Computed values

crystal; case; functional; W-N distance (breaking bond) [Å]; W-N Mayer bond order (breaking bond); H-O distance (breaking bond) [Å]; H-O Mayer bond order (breaking bond); W-O distance (forming bond) [Å]; W-O Mayer bond order (forming bond)
transition state of the gas-phase protolysis W((CH3)3CN)2(N(CH3)2)2 + CH3OH → W((CH3)3CN)2(N(CH3)2)(CH3O) + HN(CH3)2; reaction path with 2S+1 = 1; ωB97X-D3(BJ); 2.16; 0.67; 1.11; 0.64; 2.30; 0.37